Calculated properties

Task: estimate the r2SCAN+rVV10 result for a C atom (in C2H5; bonded to 2 H and C, and to 3 Co of the surface; one of 2 alike) of the adsorbed product of the step ZnEt* → Zn* + Et* (earlier: ZnEt2 dissociates at its bond to Et) on clean Co(0001) (coverage 1.19 per nm²) (remark: the product may have lower forms).
Answer: interatomic distance between bonded C and H atoms 1.12 Å, interatomic distance between bonded C atoms 1.54 Å, distance from C to the nearest surface Co atom 2.20 Å, length of the longest bond from carbon to surface cobalt 2.22 Å and Δz above the uppermost heavy atom of the adsorbate-free surface 1.7 Å

Q: What does rev-vdW-DF2 give for an ordered monolayer of the thiol C4H10S (R-SH → RS* + ½ H2, R = butyl) on bare β-Mo2N(001) (5.54 molecules per nm², 1 per cell) (remark: not checked against measurements; r2SCAN+rVV10's magnetism here may be an artefact)?
A: The work function of the bare surface is 4.14 eV.

Task: estimate the LAK on r2SCAN geometries result for a Zn atom (bonded to 4 O; 3.04 Å from the defect) at interstitial H (charge -1; as H on metal; nearest metals Zn at 1.6 Å, Ga at 2.9 Å, In at 3.0 Å, Zn at 3.0 Å and In at 3.5 Å) in amorphous phase of In-Ga-Zn-O with 2:1:2 cation stoichiometry (remark: such values missed their lab check; a learned potential made the glass; usually not the lowest form at this charge).
Answer: ⁶⁷Zn quadrupolar coupling constant C_Q -21.5 MHz

Q: What does HSE06 on r2SCAN geometries give for a hydroxyl's H at interstitial H (charge +1) in amorphous In-Ga-O with In:Ga = 1:1 (remark: such values missed their lab check, which had only other elements; a learned potential made the glass; some sites include a lasting rearrangement of the glass)?
A: The average absolute value of C_Q(²H) across 32 sites is 0.223 MHz, the ²H quadrupole coupling e²qQ/h (C_Q), smallest magnitude among 32 sites is 0.053 MHz, the highest absolute value of C_Q(²H) across 32 sites is 0.299 MHz, the ²H C_Q magnitude std. dev. (1σ, 32 sites) is 0.058 MHz, the mean absolute value of C_Q(H-2) over the 5 sites where its O neighbour is bonded to 2 In is 0.253 MHz and the mean magnitude of the ²H quadrupolar coupling constant C_Q over the 9 sites whose O is bonded to 2 In and 1 Ga is 0.210 MHz.

Task: estimate the DFT-r2SCAN result for Be on Zr's site in monoclinic ZrO2 in P21/c (charge -2, C1 symmetry, local vibrational mode: the 2nd highest of 2) (remark: its lab check passed, but had no case like this; may lie within the host's longitudinal optical band).
Answer: harmonic wavenumber shift Δν for ¹⁸O-for-¹⁶O substitution at one oxygen atom 1.55 Å from the defect's beryllium -14.5 cm-1

Task: estimate the result of a mean-field microkinetic model on RPBE//rev-vdW-DF2 (worse than guessing on published processes) for thermal atomic layer deposition of Ni on Ni(111) using Ni(CH2CHCH2)2, O2 and NH3, pulsed in that order (doses: 10 Pa for 2 s then 100 Pa for 10 s then 100 Pa for 10 s, with 5 s purges) (remark: this model missed its lab check; the model has no sink for the precursor's carbon, so any that stays limits growth; saturation is unsure, as dense layers rebuild the surface; no growth of Ni, with solid NiO favoured; that may be false, as this functional puts deposition too far uphill).
Answer: net Ni gain per ALD cycle at a substrate temperature of 100 °C 0.00 atoms/nm²

Q: What does optB86b-vdW give for a 6-layer stack of WS2 in AbA BcB CaC AbA CaC BcB stacking (sites lettered from the bottom, anions in capitals) (remark: not checked against measurements)?
A: The van der Waals gap between the facing atomic planes of layers 1 and 2 from the bottom is 3.067 Å, the van der Waals gap between the facing atomic planes of layers 2 and 3 from the bottom is 3.066 Å, the van der Waals gap between the facing atomic planes of layers 3 and 4 from the bottom is 3.065 Å, the van der Waals gap between the facing atomic planes of layers 4 and 5 from the bottom is 3.065 Å and the van der Waals gap between the facing atomic planes of layers 5 and 6 from the bottom is 3.067 Å.

Task: estimate the r2SCAN+rVV10//rev-vdW-DF2 result for Ir(MeCp) adsorbed on Ir(111) precovered with 3.7 N per nm² (1.61 nm² cell) (remark: the same calculation in rev-vdW-DF2 missed its lab check on clean surfaces).
Answer: formation energy, ΔE_form, using solid Ir, CH4 gas and H2 gas as references 5.85 eV

Task: estimate the HISS result for an O vacancy with one H inside, in amorphous InSiO (cation ratio In:Si = 14:1) (Fermi level at the conduction band minimum, against ½O2 and ½H2) (remark: a learned potential made the glass; not checked against measurements).
Answer: site-to-site standard deviation of the formation energy in charge state +1 0.52 eV

Q: What does DFT-PBEsol give for NaTaO3 with the perovskite structure ((001) film at +2% biaxial strain, space group Cm) (remark: not checked against measurements)?
A: The total-energy difference (strained minus stress-free cell) is 41.0 meV per formula unit and the mean biaxial stress (negative if compressive) is 5.3 GPa.

Task: estimate the r2SCAN on r2SCAN+rVV10 geometries result for a Zr atom (in C9H17N2Zr; bonded to 2 N and 5 C, and to 2 O of the surface) of the adsorbed product of the step ZrCp(NMe2)3 → Zr(C5H5)(NMe2)2* + NMe2* on bare monoclinic HfO2(-111) (coverage 0.76 per nm²) (remark: the product may have lower forms).
Answer: Bader atomic charge q(Zr) in the electronic ground state 2.33 e, final-state Bader charge of Zr, including the core-hole charge 2.21 e and Bader electron gain ΔN of the adsorbate in response to core ionization (overestimates the transferred charge) 0.38

Q: What does RPBE-D3//r2SCAN+rVV10 give for adsorbed XeF2 on fluorinated bixbyite-phase In2O3(111) with a bridging F density of 3.4 nm⁻² (coverage 0.56 per nm², intact) (remark: not checked against measurements; at best metastable, as a reacted form is lower in r2SCAN+rVV10)?
A: The binding energy to the surface (negative if bound) is -0.58 eV.